Simulation summary

r2SCAN+D3(BJ) gives C₁₀Br₈N₂ (P2₁/c, #14) (under an applied pressure of 3 GPa) an a-axis length of 5.738 Å, a length of lattice vector b of 10.19 Å, a lattice parameter c of 12.05 Å, a ρ of 3.710 g/cc, a ⟨dNN⟩ of 1.575 Å and a distance from nitrogen to the closest atom in its first coordination shell of 1.174 Å.

r2SCAN+rVV10 gives VMo₂Se₂Te₄ (P3m1, #156) (biaxially strained by +1% in the (0001) plane) an a-axis length of 3.517 Å, a lattice parameter c of 21.13 Å, a ρ of 6.686 g/cc, a ⟨dNN⟩ of 2.662 Å, a distance from molybdenum to the closest atom in its first coordination shell of 2.718 Å and a longest Mo bond length in the first coordination shell of 2.720 Å.